Simulation summary

| Formula | Space group | Method | ΔEf [eV atom⁻¹] |
|---|---|---|---|
| Na3LaNp2Se6 (sodium lanthanum neptunium selenide) | No. 12 | r²SCAN+rVV10 | -1.83 |
| AgHfGeO5 | No. 15 | r²SCAN | -2.07 |
| RaAcAgTe3 (radium actinium silver telluride) | No. 63 | r²SCAN+rVV10 | -1.54 |
| V2AtBr5 | No. 5 | r²SCAN+U+rVV10 | -0.89 |
| Ti-Ni-Au compound Ti8NiAu3 | No. 123 | r²SCAN | -0.35 |
| Y3RhPt2In2Sn | No. 38 | r²SCAN | -1.08 |
| Ca3Ag2Ge (calcium silver germanide) | No. 164 | r²SCAN | -0.45 |
| ordered Ba0.5Sr0.5Ag | No. 225 | r²SCAN | -0.22 |
| AgNiFeF6 (silver nickel iron fluoride) | No. 163 | r²SCAN+U | -2.18 |
| Sr5RhCl5 (strontium rhodium chloride) | No. 12 | r²SCAN+rVV10 | -1.97 |
| Sc6NiP2 (scandium nickel phosphide) | No. 189 | r²SCAN | -0.87 |
| TlAgIrF6 | C2 | r²SCAN | -1.67 |